{"compound": "GeSi", "space_group": "Cm", "system": "+2% biaxial strain in the (001) plane", "method": "DFT (PBE)", "remark": "doubtful: the gap is so narrow that the bands may be inverted", "hole mass (harmonic mean over directions) [m_e]": 0.110}
{"compound": "Al₂ZrO₅ (aluminum zirconium oxide)", "space_group": "Cmcm", "method": "LAK", "hole mass (harmonic mean over directions) [m_e]": 1.194}
{"compound": "Al₄AsSb₃", "space_group": "R3m", "system": "+2% biaxial strain in the (0001) plane", "method": "DFT (PBE)", "remark": "doubtful: the gap is so narrow that the bands may be inverted", "hole mass (harmonic mean over directions) [m_e]": 0.502}
{"compound": "Cd₃S₃Se₂Zn₂", "space_group": "R3m", "system": "-1.5% uniaxial strain along [1-100]", "method": "DFT-LDA", "hole mass (harmonic mean over directions) [m_e]": 0.249}
{"compound": "HgMg₃STe₃", "space_group": "Pmm2", "system": "-0.5% uniaxial strain along [100]", "method": "LAK", "hole mass (harmonic mean over directions) [m_e]": 0.411}
{"compound": "ferroelectric LiTaO3", "space_group": "R3c", "method": "TASK", "remark": "doubtful: the k-points may have missed a band edge, or a crossing of bands", "hole mass (harmonic mean over directions) [m_e]": 2.121}
{"compound": "MgGe2ZrO5", "space_group": "P3m1", "method": "r²SCAN+rVV10", "hole mass (harmonic mean over directions) [m_e]": 4.270}
{"compound": "BiGeInTe₄", "system": "2D form, +0.5% biaxial strain in its plane", "method": "DFT (PBE)", "remark": "doubtful", "hole mass (harmonic mean over directions) [m_e]": 0.352}
{"compound": "Pb₂HfTiO₆ (lead hafnium titanium oxide)", "space_group": "Pmm2", "method": "DFT (PBE)", "remark": "doubtful", "hole mass (harmonic mean over directions) [m_e]": 0.566}
{"compound": "BaSrTi₂O₆ (barium strontium titanium oxide)", "space_group": "Fm3̄m", "system": "-2.4% biaxial strain in the (001) plane", "method": "DFT (PBE)", "remark": "doubtful", "hole mass (harmonic mean over directions) [m_e]": 1.162}
{"compound": "NaH4BO4", "space_group": "P21/c", "system": "at 2 GPa", "method": "PBE+D3(BJ)", "remark": "doubtful", "hole mass (harmonic mean over directions) [m_e]": 7.090}
{"compound": "GaAlN₂ (gallium aluminum nitride)", "space_group": "P3m1", "system": "+1% biaxial strain in the (0001) plane", "method": "DFT (PBE)", "hole mass (harmonic mean over directions) [m_e]": 3.065}
{"compound": "In₅AlP₆ (indium aluminum phosphide)", "space_group": "P4̄m2", "system": "+2.4% uniaxial strain along [001], other dimensions held", "method": "WC", "hole mass (harmonic mean over directions) [m_e]": 0.121}
{"compound": "MgCdZn₂O₄ (magnesium cadmium zinc oxide)", "space_group": "P3m1", "system": "+2% uniaxial strain along [11-20]", "method": "DFT (PBE)", "hole mass (harmonic mean over directions) [m_e]": 0.654, "energy relative to the unstrained cell [meV/atom]": 1.519, "uniaxial stress, positive in tension [GPa]": 1.901}
{"compound": "Ge3SiO8", "space_group": "C2/m", "method": "DFT-LDA", "hole mass (harmonic mean over directions) [m_e]": 1.281}
{"compound": "O₂Si", "space_group": "P6₂22", "method": "DFT (PBEsol)", "remark": "doubtful", "hole mass (harmonic mean over directions) [m_e]": 2.671}
{"compound": "Mg2PI", "space_group": "R3m", "method": "PBE+D3(BJ)", "remark": "doubtful", "hole mass (harmonic mean over directions) [m_e]": 0.440}
{"compound": "SrSnO₃ (strontium tin oxide)", "space_group": "R3̄", "system": "on the lattice of CdSnO3", "method": "DFT (PBEsol)", "hole mass (harmonic mean over directions) [m_e]": 2.125}
{"compound": "BiS₃Sb₃Te₃", "system": "2D form, +1.5% biaxial strain in its plane", "method": "DFT (PBE)", "remark": "doubtful", "hole mass (harmonic mean over directions) [m_e]": 0.503}
{"compound": "AsCl₃", "space_group": "R3̄", "system": "at 1 GPa", "method": "rSCAN", "hole mass (harmonic mean over directions) [m_e]": 1.849}
{"compound": "Mg3Cd2O5", "space_group": "Immm", "system": "+3% biaxial strain in the (001) plane", "method": "DFT (PBE)", "hole mass (harmonic mean over directions) [m_e]": 1.706}
{"compound": "Sr3HfTiO7", "space_group": "I4mm", "method": "r2SCAN meta-GGA", "hole mass (harmonic mean over directions) [m_e]": 1.430}
{"compound": "CsNaNiF₆ (cesium sodium nickel fluoride)", "space_group": "F4̄3m", "method": "DFT (PBEsol)", "remark": "doubtful", "hole mass (harmonic mean over directions) [m_e]": 3.863}
{"compound": "Sr2TiSnO6", "space_group": "I4/m", "system": "+3% uniaxial strain along [001], other dimensions held", "method": "DFT (PBE)", "remark": "doubtful", "hole mass (harmonic mean over directions) [m_e]": 1.608}
{"compound": "LuScSi2O7", "space_group": "C2", "method": "mBJ", "remark": "doubtful", "hole mass (harmonic mean over directions) [m_e]": 3.485}
{"compound": "NaCrO₂ (sodium chromium oxide)", "space_group": "C2/m", "method": "DFT (PBEsol)", "hole mass (harmonic mean over directions) [m_e]": 2.316, "largest spin moment on one atom [μB]": 2.682}
{"compound": "Cs2CuAlCl6", "space_group": "Fm-3m", "method": "DFT (PBE)", "remark": "doubtful", "hole mass (harmonic mean over directions) [m_e]": 2.054}
{"compound": "PbMgFeH6", "space_group": "F-43m", "method": "DFT (PBE)", "hole mass (harmonic mean over directions) [m_e]": 2.942}
{"compound": "Ga5Al3P4As4", "space_group": "Cm", "method": "DFT (PBEsol)", "hole mass (harmonic mean over directions) [m_e]": 0.187, "shear modulus (Hill average) [GPa]": 45.53, "Young's modulus (Hill average) [GPa]": 114.3, "Poisson's ratio (Hill average)": 0.255, "Vickers hardness (empirical estimate) [GPa]": 6.874}
{"compound": "Li₂TaNbO₆ (lithium tantalum niobium oxide)", "space_group": "Amm2", "system": "+3% biaxial strain in the (100) plane", "method": "DFT (PBEsol)", "remark": "doubtful", "hole mass (harmonic mean over directions) [m_e]": 3.776}
{"compound": "CsLiZnF₄ (cesium lithium zinc fluoride)", "space_group": "P4/mmm", "system": "at 6 GPa", "method": "DFT (PBE)", "hole mass (harmonic mean over directions) [m_e]": 1.454}
{"compound": "Ge₃N₈Sn₃", "space_group": "P6̄", "system": "+1% biaxial strain in the (0001) plane", "method": "DFT (PBE)", "remark": "doubtful", "hole mass (harmonic mean over directions) [m_e]": 1.596}